First-principles data

At the vdW-DF level, orthorhombic PdV5 (space group Cmmm) shows an atomic volume of 14.2 Å³/atom.
At the MACE-MPA-0 (machine-learned potential) level, cubic MnCrNb2 (space group Fm-3m) shows an atomic volume of 14.7 Å³/atom.
According to r²SCAN, orthorhombic Sr3BrCl5 (space group Amm2) has an ε(0) of 9.2.
According to PET-MAD-S 1.6 (machine-learned potential), tetragonal InLaMgSr (space group P4mm) has a C44 of 26.16 GPa, a Voigt-Reuss-Hill Poisson ratio ν_VRH of 0.297, a polycrystalline longitudinal sound velocity of 3.371 km/s, a transverse sound velocity v_t of the polycrystalline aggregate of 1.810 km/s and a Debye temperature (elastic) of 187.4 K.
At the r2SCAN+D3(BJ) level, IrSF (space group P3m1) (at 4 GPa) shows an atomic volume of 14.3 Å³/atom.
At the HSE06 level, tetragonal Sc2Ca2Si2O (space group I4/mmm) (remark: doubtful: it includes the strain energy of another functional's geometry) shows a formation enthalpy of -1.44 eV per atom.
At the TASK level, hexagonal TeAsBr (space group P63mc) shows a theoretical minimum direct band gap of 1.581 eV.
At the DD-RSH-CAM level, rhombohedral ordered Sr0.5Ca0.5Te (space group R3m) shows a theoretical minimum direct band gap of 3.401 eV.
According to PBE0, monoclinic CdSnPb2Se4 (space group Pm) (in the unit cell of Pb2SnZnSe4) has a theoretical E_gap of 2.05 eV.
At the PET-OMAD-S (machine-learned potential) level, monoclinic Mg6SSe5 (space group C2/m) shows a lowest zone-centre optic mode frequency (negative when imaginary) of 99.61 cm-1, an orientation-averaged phonon thermal conductivity at 300 K of 4.728 W/(m·K) and an isotopically pure lattice thermal conductivity κ_pure at 300 K, averaged over x, y and z of 4.799 W/(m·K).
At the r²SCAN level, rhombohedral Al3LuO6 (space group R3) (remark: doubtful) shows a harmonic average of the effective mass of holes over crystal directions of 2.457 m_0.
According to HSE03, CaCu4In (space group F-43m) (+1.5% uniaxial strain along [001], other dimensions held) (remark: without LO-TO splitting) has a highest optical phonon frequency at Γ of 224 cm-1.
According to r²SCAN, Sr2As2O2S3 (space group C2/m) has a crystallographic density D_x of 4.104 g/cc, a nearest-neighbor distance averaged over all atoms of 2.197 Å, a unit cell dimension a of 12.90 Å, a cell length b of 3.785 Å, a unit-cell edge length c of 9.311 Å and an angle β between the conventional lattice vectors a and c of 126.2 deg.
At the PBEsol level, orthorhombic MgBaSrPAs (space group Cmc21) shows a harmonic average of the effective mass of holes over crystal directions of 0.415 m_0, an arithmetic mean of the Voigt and Reuss shear moduli of 24.37 GPa, a Hill Young's modulus E_H of 60.87 GPa, a highest phonon frequency at q = 0 for the cell used in the calculation of 293.6 cm-1, a Voigt-Reuss-Hill Poisson ratio ν_VRH of 0.248 and a polycrystalline longitudinal sound velocity of 4.211 km/s.
At the HSE06 level, orthorhombic Ag3Mg5 (space group Cmmm) shows a density of electronic states g(E) within roughly 0.2 eV on either side of the Fermi level of 0.254 states/eV per atom.
At the r²SCAN level, tetragonal Al3NiCo2 (space group P4/mmm) shows an atomic volume of 11.4 Å³/atom.
At the PBEsol level, monoclinic In2BNP2 (space group Cm) (-1.5% uniaxial deformation along [001]) (remark: without LO-TO splitting) shows a highest optical phonon frequency at Γ of 940 cm-1.
At the r2SCAN+D3(BJ) level, triclinic InBrCl2 (space group P1) shows a highest phonon frequency at q = 0 for the cell used in the calculation of 277.2 cm-1 and an alloy formation enthalpy from the C2/m parent compounds InCl3 and InBr3 of 2.496 meV per atom.
According to HSE06, LaNiSi2 (space group R3m) has an atomic volume of 18.6 Å³/atom.
According to PBEsol, SrY2P (space group R-3m) has a compression modulus of 32 GPa.
At the r²SCAN level, hexagonal AuAgCs6O2 (space group P-6m2) shows an atomic volume of 39.1 Å³/atom.
According to PET-OMat-S (machine-learned potential), tetragonal Rb2Mg2AsBi (space group P4mm) has a C44 of 9.87 GPa, a Voigt-Reuss-Hill Poisson ratio ν_VRH of 0.227, a polycrystalline longitudinal sound velocity of 2.930 km/s, a transverse sound velocity v_t of the polycrystalline aggregate of 1.742 km/s and a Debye temperature (elastic) of 178.4 K.
According to HSEsol, monoclinic ordered Sn0.2Si0.4Ge0.4 (space group Cm) has a theoretical E_gap of 0.69 eV.
At the vdW-DF2 level, HgInCl (space group F-43m) shows a harmonic average of the effective mass of holes over crystal directions of 0.278 m_0.
According to r²SCAN, cubic AuLa2Ge (space group Fm-3m) has a crystallographic density D_x of 8.463 g/cc, a nearest-neighbor distance averaged over all atoms of 3.267 Å, a unit cell dimension a of 7.546 Å and an Au-site bond length averaged over the 8 nearest neighbours of 3.267 Å.
According to mBEEF, rhombohedral MgCN2 (magnesium cyanamide) (space group R-3m) ((11-20) plane strained biaxially by -0.5%) has an atomic volume of 10.8 Å³/atom.
At the TM level, tetragonal GaNi2Pt (space group P4/mmm) shows a formation enthalpy of -0.42 eV per atom.
At the SevenNet-0 (machine-learned potential) level, monoclinic NiCaBa (space group P21/m) (under uniaxial strain of +2% in the [100] direction, other dimensions fixed) (remark: doubtful: it relaxed to a cell whose proportions differ from the given one's by over 8%) shows a ΔE vs. the undeformed cell of 1.104 meV per atom and a uniaxial tensile stress (negative in compression) of 0.497 GPa.
According to BEEF-vdW, rhombohedral ordered PbSe0.8Te0.2 (space group R3m) has a theoretical minimum direct band gap of 1.234 eV.
At the PBEsol level, hexagonal AlTaCd2B8 (space group P6/mmm) shows a lowest zone-centre optic mode frequency (negative when imaginary) of -64.38 cm-1.
At the HSE06 level, triclinic Al2Ga3InP2As4 (space group P1) (remark: doubtful: it includes the strain energy of another functional's geometry) shows an alloy formation enthalpy from the Cm parent compounds Ga2AlPAs2 and In2AlPAs2 of 9.495 meV per atom.
At the DSH level, Al3PAs2 (space group P3m1) (+1% uniaxial strain along [1-100]) shows a theoretical E_gap of 2.17 eV.